Crystal	Space group	Case	Functional	Remark	Result
ferroelectric Pca2_1 Hf₀.₅Zr₀.₅O₂(001) film sandwiched between Ti-terminated TiN(111) electrodes under short-circuit conditions	-	8 cation planes thick, ordered alloy, rock-salt TiN strained to fit the film, abrupt single-domain model, polarization counted from cubic fluorite, with 1/2 O removed and 1/2 F added for each outermost cation at its top interface, polarized away from the top interface	spin-polarized r²SCAN+rVV10 on geometries relaxed without spin	not checked against measurements; the film became distorted at an interface; the reference film became distorted at an interface; includes any change in the interface's reconstruction	energy change from the stoichiometric interface (relative to O2 and F2 at 0 K, uncorrected) 0.97 eV per O replaced
a-Ga-Zn-O (cation ratio Ga:Zn = 2:1)	-	O atom (bonded to 2 Ga and 1 Zn; 3.76 Å from the defect) at an O vacancy holding two H (charge 0; as two H on metals; the missing O was bonded to 2 Ga and 2 Zn; nearest metals Ga at 2.2 Å, Ga at 2.4 Å, Zn at 2.5 Å, Zn at 2.6 Å and Ga at 3.6 Å)	HSE06 on r²SCAN geometries	such values missed their lab check; a learned potential made the glass; the sign means little, as η is near 1	¹⁷O quadrupolar coupling constant C_Q -4.65 MHz
near-interface Ga vacancy in a pseudomorphic Al₀.₂₅Ga₀.₇₅N/GaN(0001) heterostructure	-	in GaN, 3.6 Å from interface 1 (GaN (0001), Ga face, against Al₀.₂₅Ga₀.₇₅N), 4 N neighbours	TASK	one site in one model; the defect moves or rebonds away from this site; the same calculation in HSE06 missed its lab check	thermodynamic charge transition level ε(+3/0) referenced to the GaN valence band maximum 0.13 eV
a single Pt adatom on Al(100)	-	-	transition-state theory on r²SCAN+rVV10	this method missed its lab check on barriers; the adatom is partly embedded, or the surface buckles under it	k_hop per path along the easiest direction (T = 25 °C) 1e-26 s⁻¹; k_hop per path along the easiest direction (T = 100 °C) 5.8e-19 s⁻¹; k_hop per path along the easiest direction (T = 250 °C) 4e-10 s⁻¹; k_hop per path along the easiest direction (T = 400 °C) 3.2e-05 s⁻¹
aluminum nitride	P6₃mc, no. 186	Mg interstitial at the c-screw threading dislocation, b = [0001], line direction [0001], lowest-energy core found, one defect every 10.0 Å along the line	r2SCAN meta-GGA	-	nearest-neighbor distance of Mg at the dislocation core, charge state 0 2.10 angstrom; q_Löwdin(Mg) at the dislocation core, defect charge q = 0 1.66 e; distance from the dislocation core center to the most stable site, q = 0 2.1 angstrom; excess Voronoi volume of its most stable site in the clean dislocation core, for charge state 0 6.3 %
bixbyite yttrium oxide	-	Sn_{Y}, on Y bonded to 6 O at 2.28 Å on average, magnetization 0 μB per cell at charge -1 and 1 μB per cell at charge -2	HSE06 hybrid DFT	one charge is never the lowest (negative U); such values missed their lab check	Franck–Condon shift dFC in charge state -1, from the geometry of charge state -2 1.42 eV; Huang–Rhys factor on the q = -1 potential energy surface, starting from the q = -2 structure 56; effective mode energy in charge state -1, one-dimensional -1/-2 configuration coordinate 22 meV; effective mode energy in charge state -2, one-dimensional -1/-2 configuration coordinate 17 meV
amorphous multicomponent oxide with In, Ga and Zn cations in a mole ratio of 5:1:3	-	O atom (bonded to 2 In and 2 Zn at 2.02 to 2.27 Å), quenched structure 6, no defects	LAK on r²SCAN geometries	such values missed their lab check; a learned potential made the glass	¹⁷O quadrupolar coupling constant C_Q 3.04 MHz
a-In-Ga-O (cation ratio In:Ga = 2:1)	-	In atom (bonded to 5 O at 2.09 to 2.22 Å), quenched structure 4, no defects	r²SCAN with semicore states	such values missed their lab check, which had only other elements; a learned potential made the glass	¹¹⁵In quadrupolar coupling constant C_Q 164 MHz
monoclinic HfO2	P21/c	Tc on Hf's site, charge +1, spin 1, about C1 symmetry	PBEsol on HSE06 geometries	-	total net spin on hafnium atoms 0.04 electrons; total net spin on oxygen atoms 0.50 electrons; total net spin on technetium atoms 1.45 electrons
alpha-alumina	R-3c, no. 167	V_{O}-Hf_{Al} pair, charge 0, spin 1/2, about C1 symmetry, nucleus: Al with 5 O at 1.81 to 2.02 Å, 2.69 Å from the atom with the most spin	HSE06 hybrid DFT	-	aluminum-27 nuclear quadrupole coupling eQV_zz/h -7.48 MHz; EFG asymmetry (Vxx − Vyy)/Vzz 0.28; spin-up minus spin-down electron count in the atom's Voronoi cell 0.143 electrons; Ns↑ − Ns↓ in the atom's PAW sphere 0.021 electrons; p contribution to the site's PAW-sphere spin magnetisation 0.033 electrons; d-orbital spin population in the atom's PAW sphere 0.014 electrons
HfZrO4	Pc	Sb on Hf's site, polar orthorhombic phase, Hf and Zr in alternate (001) planes, charge 0, spin 1/2, about C1 symmetry, nucleus: O with 2 Zr at 2.11 to 2.23 Å, 1 Hf at 2.19 Å and 1 Sb at 2.33 Å, 2.33 Å from the atom with the most spin	r²SCAN on HSE06 geometries	this charge is never the stable one; in a test radical the isotropic part was over 25% off the all-electron value	isotropic ¹⁷O hyperfine constant A_iso -55.2 MHz; anisotropic ¹⁷O hyperfine coupling constant b (A∥ = a + 2b) -14.3 MHz
OH-covered amorphous SiO₂ (4.1 nm⁻²)	-	etch step (*O)3SiF + HF(g) → (*O)2SiF2 + *OH (HF breaking the Si-O back bond), initial bond lengths at one Si site: Si–F 1.59 Å, Si–O 1.60, 1.63, 1.63 Å, cell area 1.45 nm²	HSE06-D3(BJ)//r²SCAN+rVV10	not checked against measurements; one patch of a glass that a learned potential made; one site of one small amorphous model; the reference surface relaxed to a lower form; the surface is metastable, as it has a lower form	initial-state adsorption energy E_ads (negative values indicate binding) -0.59 eV